First-principles data

When wurtzite CdTe (space group P63mc) is calculated with r2SCAN+SOC, the bulk modulus B is 40 GPa. When CdTe (4-coordinated) is measured, the bulk modulus is 42 GPa. We ran CHGNet 0.3.0 (machine-learned potential) on rhombohedral Li8O6V (space group R-3) (biaxial ε∥ = +1.5%, (0001) plane) and found that its cell volume per atom is 9 Å^3/atom.